Q: What does rev-vdW-DF2 give for SiH2I adsorbed on Si-terminated CoSi2(111) precovered with 0.7 iPr-dad per nm² (1.49 nm² cell, iPr-dad: 1,4-diisopropyl-1,4-diazabutadiene)?
A: The closest Si(ads)–Co(surf) contact is 2.30 Å, the shortest bond from adsorbate Si to surface Si is 2.79 Å, the r(Si–H) within the adsorbate is 1.50 Å and the r(Si–I) within the adsorbate is 2.59 Å.